Compound & Symmetry & Case & Theory & Remark & Net magnetic moment [μB/atom] \\
\hline
SrMn2Sn2 & I4/mmm & - & PBEsol+SOC & - & 0.00 \\
RuCoPbO$_6$ & P312 & at 4 GPa & LDA+U & - & 0.11 \\
Zr$_2$Cu$_3$Ga & R$\bar{3}$m & - & r2SCAN+D3(BJ)-ATM & - & 0.41 \\
FrRuCl$_6$ & R$\bar{3}$ & - & DFT (r2SCAN) & not the ground state & 0.38 \\
Sc$_4$RhIn & P4/mmm & on the lattice of Hf4RhIn & hybrid DFT (HSE06) & - & 0.44 \\
Co$_3$V$_2$O$_8$ & P$\bar{1}$ & - & DFT (r2SCAN) & - & 0.69 \\
MgNiO$_2$ & I4$_1$/amd & +2% biaxial strain in the (001) plane, other dimensions held & DFT (PBEsol) & not the ground state & 0.45 \\
YOsH$_6$ & R$\bar{3}$m & - & DFT (PBEsol) & - & 0.08 \\